Within SevenNet-l3i5 (machine-learned potential), Pt4 Rh1 in I4/m is found to have a Hill shear modulus of 62.91 GPa, a Young's modulus (Voigt–Reuss–Hill average) of 173.5 GPa, an elastic stiffness coefficient c11 of 308.1 GPa, an elastic stiffness coefficient c12 of 195.1 GPa, an elastic stiffness coefficient c13 of 212.8 GPa and an elastic stiffness coefficient c33 of 288.1 GPa.
Within PET-OMat-S (machine-learned potential), Ge2 Ru1 in C2/m is found to have a Hill shear modulus of 87.30 GPa, a Young's modulus (Voigt–Reuss–Hill average) of 217.2 GPa, a polycrystalline Poisson's ratio ν (Hill average) of 0.244, a longitudinal sound velocity vl (polycrystalline) of 5.480 km s⁻¹, a vt (polycrystal) of 3.189 km s⁻¹ and a Debye temperature (elastic) of 419.0 K.
Within PET-OMat-S (machine-learned potential), Ni1 Rh1 V2 in P4/mmm is found to have a Hill shear modulus of 81.84 GPa, a Young's modulus (Voigt–Reuss–Hill average) of 216.3 GPa, an elastic stiffness coefficient c11 of 358.7 GPa, an elastic stiffness coefficient c12 of 78.70 GPa, an elastic stiffness coefficient c13 of 162.0 GPa and an elastic stiffness coefficient c33 of 295.1 GPa.
Within PBEsol, Br6 Cs2 Ga1 Na1 in Fm-3m (fixed Cs2NaInBr6 cell) is found to have a Hill shear modulus of 7.83 GPa, a Young's modulus (Voigt–Reuss–Hill average) of 19.58 GPa, an elastic stiffness coefficient c11 of 25.42 GPa, an elastic stiffness coefficient c12 of 6.88 GPa and an elastic stiffness coefficient c44 of 6.99 GPa.
As2 In4 N1 P1 in P-4m2 was studied in PBEsol, where its Hill shear modulus equals 29.12 GPa, its Young's modulus (Voigt–Reuss–Hill average) equals 76.78 GPa, its elastic stiffness coefficient c11 equals 118.7 GPa, its elastic stiffness coefficient c12 equals 39.49 GPa, its elastic stiffness coefficient c13 equals 56.89 GPa and its elastic stiffness coefficient c33 equals 91.15 GPa.
Ca1 Se4 W1 in I41/a was studied in PET-MAD-S 1.6 (machine-learned potential), where its Hill shear modulus equals 13.99 GPa, its Young's modulus (Voigt–Reuss–Hill average) equals 37.38 GPa, its elastic stiffness coefficient c11 equals 66.13 GPa, its elastic stiffness coefficient c12 equals 28.90 GPa, its elastic stiffness coefficient c13 equals 27.69 GPa and its elastic stiffness coefficient c33 equals 46.52 GPa.
Al4 Cu3 La2 Mg1 in P-4m2 was studied in PBEsol, where its Hill shear modulus equals 35.43 GPa, its Young's modulus (Voigt–Reuss–Hill average) equals 92.55 GPa, its elastic stiffness coefficient c11 equals 117.6 GPa, its elastic stiffness coefficient c12 equals 57.48 GPa, its elastic stiffness coefficient c13 equals 65.93 GPa and its elastic stiffness coefficient c33 equals 102.6 GPa.
Co1 Nb2 Zn1 in P4/mmm was studied in PET-OMat-S (machine-learned potential), where its Hill shear modulus equals 40.90 GPa, its Young's modulus (Voigt–Reuss–Hill average) equals 112.0 GPa, its elastic stiffness coefficient c11 equals 209.0 GPa, its elastic stiffness coefficient c12 equals 98.43 GPa, its elastic stiffness coefficient c13 equals 124.8 GPa and its elastic stiffness coefficient c33 equals 173.9 GPa.
Within PET-OMat-S+D3(BJ) (machine-learned potential), Mn2 Na2 Ni1 O6 in R3 is found to have a Hill shear modulus of 50.76 GPa, a Young's modulus (Voigt–Reuss–Hill average) of 129.8 GPa, a polycrystalline Poisson's ratio ν (Hill average) of 0.279, a longitudinal sound velocity vl (polycrystalline) of 6.237 km s⁻¹, a vt (polycrystal) of 3.454 km s⁻¹ and a Debye temperature (elastic) of 514.8 K.
Within SevenNet-0 (machine-learned potential), Cd1 Ir7 in Fm-3m is found to have a Hill shear modulus of 71.11 GPa, a Young's modulus (Voigt–Reuss–Hill average) of 197.7 GPa, an elastic stiffness coefficient c11 of 351.9 GPa, an elastic stiffness coefficient c12 of 274.0 GPa, an elastic stiffness coefficient c44 of 106.3 GPa and a polycrystalline Poisson's ratio ν (Hill average) of 0.390.
Ag1 F1 Pb1 Te1 in P4/nmm was studied in PBEsol, where its Hill shear modulus equals 21.93 GPa, its Young's modulus (Voigt–Reuss–Hill average) equals 58.61 GPa, its elastic stiffness coefficient c11 equals 96.31 GPa, its elastic stiffness coefficient c12 equals 46.42 GPa and its elastic stiffness coefficient c13 equals 49.16 GPa.
Cu1 K1 S1 in Cmcm was studied in PET-MAD-S 1.6 (machine-learned potential), where its Hill shear modulus equals 29.25 GPa, its Young's modulus (Voigt–Reuss–Hill average) equals 71.82 GPa, its polycrystalline Poisson's ratio ν (Hill average) equals 0.228, its longitudinal sound velocity vl (polycrystalline) equals 4.896 km s⁻¹, its vt (polycrystal) equals 2.907 km s⁻¹ and its Debye temperature (elastic) equals 344.4 K.
LiZrPdIn in P-43m was studied in MACE-MPA-0 (machine-learned potential), where its Hill shear modulus equals 40.90 GPa, its Young's modulus (Voigt–Reuss–Hill average) equals 104.8 GPa, its elastic stiffness coefficient c11 equals 110.6 GPa, its elastic stiffness coefficient c12 equals 64.03 GPa, its elastic stiffness coefficient c44 equals 59.60 GPa and its polycrystalline Poisson's ratio ν (Hill average) equals 0.281.
YMn2O6 in P-31m was studied in PET-OMat-S (machine-learned potential), where its Hill shear modulus equals 58.82 GPa, its Young's modulus (Voigt–Reuss–Hill average) equals 155.3 GPa, its elastic stiffness coefficient c11 equals 241.2 GPa, its elastic stiffness coefficient c12 equals 120.7 GPa, its elastic stiffness coefficient c13 equals 106.2 GPa and its elastic stiffness coefficient c33 equals 171.8 GPa.
Within MACE-MPA-0 (machine-learned potential), Cu2 O4 Sc1 in I41/a is found to have a Hill shear modulus of 62.14 GPa, a Young's modulus (Voigt–Reuss–Hill average) of 166.0 GPa, an elastic stiffness coefficient c11 of 256.1 GPa, an elastic stiffness coefficient c12 of 123.1 GPa, an elastic stiffness coefficient c13 of 108.0 GPa and an elastic stiffness coefficient c33 of 330.6 GPa.
Ba1 Ga5 Ir2 in Immm was studied in PET-OMAD-S (machine-learned potential), where its Hill shear modulus equals 31.02 GPa, its Young's modulus (Voigt–Reuss–Hill average) equals 78.23 GPa, its polycrystalline Poisson's ratio ν (Hill average) equals 0.261, its longitudinal sound velocity vl (polycrystalline) equals 3.244 km s⁻¹, its vt (polycrystal) equals 1.844 km s⁻¹ and its Debye temperature (elastic) equals 225.6 K.
Al1 Co1 Ni1 Ta1 in F-43m was studied in EAM (force field), where its Hill shear modulus equals 22.52 GPa, its Young's modulus (Voigt–Reuss–Hill average) equals 63.93 GPa, its elastic stiffness coefficient c11 equals 135.7 GPa, its elastic stiffness coefficient c12 equals 130.0 GPa, its elastic stiffness coefficient c44 equals 62.10 GPa and its polycrystalline Poisson's ratio ν (Hill average) equals 0.419.
SrMoO4 in I41/amd was studied in PBEsol, where its Hill shear modulus equals 21.98 GPa, its Young's modulus (Voigt–Reuss–Hill average) equals 59.37 GPa, its elastic stiffness coefficient c11 equals 125.2 GPa, its elastic stiffness coefficient c12 equals 23.79 GPa and its elastic stiffness coefficient c13 equals 37.93 GPa. As measured, SrMoO4 (I41/a) has a shear modulus of 36.37 GPa (298 K, Hill average from single-crystal elastic constants, ultrasonic pulse) and a Young's modulus of 87 GPa.
Within LDA, NOCl (nitrogen oxychloride) in Pnma is found to have a Hill shear modulus of 8.74 GPa, a Young's modulus (Voigt–Reuss–Hill average) of 22.84 GPa and a polycrystalline Poisson's ratio ν (Hill average) of 0.307.
C4 Hf1 N1 Zr4 in I4/mmm was studied in SevenNet-l3i5 (machine-learned potential), where its Hill shear modulus equals 144.9 GPa, its Young's modulus (Voigt–Reuss–Hill average) equals 359.9 GPa, its elastic stiffness coefficient c11 equals 413.0 GPa, its elastic stiffness coefficient c12 equals 157.4 GPa, its elastic stiffness coefficient c13 equals 119.5 GPa and its elastic stiffness coefficient c33 equals 469.9 GPa.
Fe1 Ge4 S2 Te3 in Cm was studied in SevenNet-l3i5 (machine-learned potential), where its Hill shear modulus equals 22.20 GPa, its Young's modulus (Voigt–Reuss–Hill average) equals 53.56 GPa, its polycrystalline Poisson's ratio ν (Hill average) equals 0.206, its longitudinal sound velocity vl (polycrystalline) equals 3.197 km s⁻¹, its vt (polycrystal) equals 1.945 km s⁻¹ and its Debye temperature (elastic) equals 226.8 K.
Within PET-OMat-S (machine-learned potential), Hf3 Ir2 Nb3 in Pmm2 is found to have a Hill shear modulus of 61.69 GPa, a Young's modulus (Voigt–Reuss–Hill average) of 166.1 GPa, a polycrystalline Poisson's ratio ν (Hill average) of 0.346, a longitudinal sound velocity vl (polycrystalline) of 4.396 km s⁻¹, a vt (polycrystal) of 2.133 km s⁻¹ and a Debye temperature (elastic) of 270.5 K.
Within PBEsol, CsBiSe2 in R3m is found to have a Hill shear modulus of 17.72 GPa, a Young's modulus (Voigt–Reuss–Hill average) of 45.35 GPa, an elastic stiffness coefficient c11 of 54.21 GPa, an elastic stiffness coefficient c12 of 22.26 GPa and an elastic stiffness coefficient c13 of 23.05 GPa.
Within PBEsol, Ca1 P1 Te1 Y1 in R3m is found to have a Hill shear modulus of 39.64 GPa, a Young's modulus (Voigt–Reuss–Hill average) of 97.38 GPa, an elastic stiffness coefficient c11 of 113.3 GPa, an elastic stiffness coefficient c12 of 30.01 GPa and an elastic stiffness coefficient c13 of 37.97 GPa.
Within PET-OMat-S (machine-learned potential), Cu1 Gd1 Ge1 in P63/mmc is found to have a Hill shear modulus of 51.39 GPa, a Young's modulus (Voigt–Reuss–Hill average) of 127.2 GPa, an elastic stiffness coefficient c11 of 176.2 GPa, an elastic stiffness coefficient c12 of 51.13 GPa, an elastic stiffness coefficient c13 of 53.27 GPa and an elastic stiffness coefficient c33 of 92.13 GPa.
Within PET-MAD-S 1.6+D3(BJ) (machine-learned potential), ordered Mg0.25Zn0.75Te in P-43m is found to have a Hill shear modulus of 20.11 GPa, a Young's modulus (Voigt–Reuss–Hill average) of 52.58 GPa, an elastic stiffness coefficient c11 of 62.30 GPa, an elastic stiffness coefficient c12 of 37.11 GPa, an elastic stiffness coefficient c44 of 27.52 GPa and a polycrystalline Poisson's ratio ν (Hill average) of 0.307.
Within PET-OMat-S (machine-learned potential), ZnMoO4 (zinc molybdate) in Cmcm is found to have a Hill shear modulus of 29.68 GPa, a Young's modulus (Voigt–Reuss–Hill average) of 76.12 GPa, a polycrystalline Poisson's ratio ν (Hill average) of 0.282, a longitudinal sound velocity vl (polycrystalline) of 4.656 km s⁻¹, a vt (polycrystal) of 2.564 km s⁻¹ and a Debye temperature (elastic) of 354.6 K.
Hf1 Pt1 Se8 Sn2 in P2/m was studied in PET-OMat-S+D3(BJ) (machine-learned potential), where its Hill shear modulus equals 18.35 GPa, its Young's modulus (Voigt–Reuss–Hill average) equals 47.33 GPa and its polycrystalline Poisson's ratio ν (Hill average) equals 0.290.
Within PBEsol, Hg1 Se1 Te1 Zn1 in Pmm2 (fixed CdZnSeTe cell) is found to have a Hill shear modulus of 18.14 GPa, a Young's modulus (Voigt–Reuss–Hill average) of 49.01 GPa, a polycrystalline Poisson's ratio ν (Hill average) of 0.351, a longitudinal sound velocity vl (polycrystalline) of 3.345 km s⁻¹, a vt (polycrystal) of 1.604 km s⁻¹ and a Debye temperature (elastic) of 177.2 K.
Within PET-OMat-S (machine-learned potential), Fe1 Mg4 Ni4 Ru3 Ta4 in P-43m is found to have a Hill shear modulus of 56.48 GPa, a Young's modulus (Voigt–Reuss–Hill average) of 152.3 GPa, an elastic stiffness coefficient c11 of 206.0 GPa, an elastic stiffness coefficient c12 of 148.8 GPa, an elastic stiffness coefficient c44 of 88.82 GPa and a polycrystalline Poisson's ratio ν (Hill average) of 0.349.
Cs3Na3Sb2 in P3m1 was studied in MACE-MPA-0 (machine-learned potential), where its Hill shear modulus equals 6.33 GPa, its Young's modulus (Voigt–Reuss–Hill average) equals 15.64 GPa, its elastic stiffness coefficient c11 equals 25.20 GPa, its elastic stiffness coefficient c12 equals 7.86 GPa, its elastic stiffness coefficient c13 equals 4.94 GPa and its elastic stiffness coefficient c33 equals 11.04 GPa.
Ni3 Ti5 in Im-3m was studied in PET-OMat-S (machine-learned potential), where its Hill shear modulus equals 30.63 GPa, its Young's modulus (Voigt–Reuss–Hill average) equals 85.41 GPa, its elastic stiffness coefficient c11 equals 177.4 GPa, its elastic stiffness coefficient c12 equals 113.1 GPa, its elastic stiffness coefficient c44 equals 29.65 GPa and its polycrystalline Poisson's ratio ν (Hill average) equals 0.394.